Calculated properties

Co diffusion in bulk hcp Ru was studied in DFT (r2SCAN) (remark: this method missed its lab check), where its diffusion activation energy Q, including any defect formation equals 4.80 eV.
Within RPBE, Co diffusion along the coincidence interface of Ru(0001) with Si-terminated 3C-SiC(111) (matched at 4:3 surface cells, rotated by 30°, SiC strained by 1.4% and 1.4%) (remark: the same calculation in r2SCAN missed its lab check; an idealized interface) is found to have a [2$\bar{1}$$\bar{1}$0] diffusion activation energy, migration plus any defect formation of 2.82 eV, a [01$\bar{1}$0] diffusion activation energy, migration plus any defect formation of 2.82 eV, a minimum activation energy over directions, referenced to bulk diffusion of -1.76 eV and a lowest grain-boundary diffusion activation energy relative to bulk, including the segregation energy of -2.02 eV.
Within DFT (PBEsol), As diffusion along the Σ11 symmetric tilt grain boundary of fcc Rh with boundary plane (113) and tilt axis [1$\bar{1}$0] (remark: the same calculation in r2SCAN missed its lab check) is found to have a [1$\bar{1}$0] diffusion activation energy, migration plus any defect formation of 2.66 eV, a [33$\bar{2}$] diffusion activation energy, migration plus any defect formation of 3.08 eV, a minimum activation energy over directions, referenced to bulk diffusion of -0.46 eV and a lowest grain-boundary diffusion activation energy relative to bulk, including the segregation energy of -0.96 eV.
Within DFT (r2SCAN), Cu diffusion along the Σ11 symmetric tilt grain boundary of fcc Al with boundary plane (332) and tilt axis [1$\bar{1}$0] (remark: this method missed its lab check) is found to have a [1$\bar{1}$0] diffusion activation energy, migration plus any defect formation of 0.66 eV and a [11$\bar{3}$] diffusion activation energy, migration plus any defect formation of 1.54 eV.
Within RPBE, S diffusion along the coincidence interface of Ir(111) with Si-terminated 3C-SiC(111) (matched at 4:3 surface cells, rotated by 30°, SiC strained by 1.9% and 1.9%) (remark: the same calculation in r2SCAN missed its lab check; an idealized interface) is found to have a [$\bar{1}$01] diffusion activation energy, migration plus any defect formation of 2.41 eV, a [1$\bar{2}$1] diffusion activation energy, migration plus any defect formation of 2.41 eV, a minimum activation energy over directions, referenced to bulk diffusion of -0.21 eV and a lowest grain-boundary diffusion activation energy relative to bulk, including the segregation energy of -1.29 eV.
N diffusion in the W bulk was studied in RPBE (remark: the same calculation in r2SCAN missed its lab check), where its diffusion activation energy Q, including any defect formation equals 0.68 eV.
N diffusion along the Σ7 (321)[-111] symmetric tilt grain boundary in bcc Mo was studied in DFT (PBEsol) (remark: the same calculation in r2SCAN missed its lab check), where its [$\bar{1}$11] diffusion activation energy, migration plus any defect formation equals 0.44 eV, its [1$\bar{4}$5] diffusion activation energy, migration plus any defect formation equals 2.25 eV, its minimum activation energy over directions, referenced to bulk diffusion equals -0.35 eV and its lowest grain-boundary diffusion activation energy relative to bulk, including the segregation energy equals -2.07 eV.
Ga hopping along the Rh/TiN coincidence interface (Rh(111) ∥ TiN(111), Ti-terminated) (matched at 16:13 surface cells, rotated by 13.9°, TiN strained by -0.4% and -0.4%) was studied in DFT (PBEsol) (remark: the same calculation in r2SCAN missed its lab check; an idealized interface; metastable, as the host can rebuild around the defect), where its [$\bar{1}$01] diffusion activation energy, migration plus any defect formation equals 3.43 eV, its [1$\bar{2}$1] diffusion activation energy, migration plus any defect formation equals 3.43 eV, its minimum activation energy over directions, referenced to bulk diffusion equals -0.28 eV and its lowest grain-boundary diffusion activation energy relative to bulk, including the segregation energy equals -0.39 eV.
W diffusion along the coincidence interface of Rh(111) with Ta-terminated WC-type TaN(0001) (matched at 16:13 surface cells, rotated by 13.9°, TaN strained by 1.5% and 1.5%) was studied in RPBE (remark: the same calculation in r2SCAN missed its lab check; an idealized interface; metastable, as the host can rebuild around the defect), where its [$\bar{1}$01] diffusion activation energy, migration plus any defect formation equals 3.46 eV, its [1$\bar{2}$1] diffusion activation energy, migration plus any defect formation equals 3.46 eV, its minimum activation energy over directions, referenced to bulk diffusion equals -0.44 eV and its lowest grain-boundary diffusion activation energy relative to bulk, including the segregation energy equals -0.25 eV.
Ti diffusion along the coincidence interface of Ir(111) with Ti-terminated TiN(111) (matched at 16:13 surface cells, rotated by 13.9°, TiN strained by 0.8% and 0.8%) was studied in DFT (PBEsol) (remark: the same calculation in r2SCAN missed its lab check; an idealized interface; metastable, as the host can rebuild around the defect), where its [$\bar{1}$01] diffusion activation energy, migration plus any defect formation equals 4.15 eV, its [1$\bar{2}$1] diffusion activation energy, migration plus any defect formation equals 4.15 eV, its minimum activation energy over directions, referenced to bulk diffusion equals -0.64 eV and its lowest grain-boundary diffusion activation energy relative to bulk, including the segregation energy equals -0.50 eV.
in-plane diffusion of Cu in the Σ = 7 (321)[$\bar{1}$11] symmetric tilt grain boundary of Ir (fcc) was studied in DFT (PBEsol) (remark: the same calculation in r2SCAN missed its lab check), where its [$\bar{1}$11] diffusion activation energy, migration plus any defect formation equals 2.64 eV, its [1$\bar{4}$5] diffusion activation energy, migration plus any defect formation equals 2.71 eV, its minimum activation energy over directions, referenced to bulk diffusion equals -1.72 eV and its lowest grain-boundary diffusion activation energy relative to bulk, including the segregation energy equals -1.88 eV.
C diffusion along the coincidence interface of Cu(111) with Si-terminated 3C-SiC(111) (matched at 13:9 surface cells, rotated by 13.9°, SiC strained by -1.4% and -1.4%) was studied in DFT (r2SCAN) (remark: this method missed its lab check; an idealized interface), where its [$\bar{1}$01] diffusion activation energy, migration plus any defect formation equals 0.88 eV, its [1$\bar{2}$1] diffusion activation energy, migration plus any defect formation equals 0.88 eV, its minimum activation energy over directions, referenced to bulk diffusion equals -0.27 eV and its lowest grain-boundary diffusion activation energy relative to bulk, including the segregation energy equals -0.75 eV.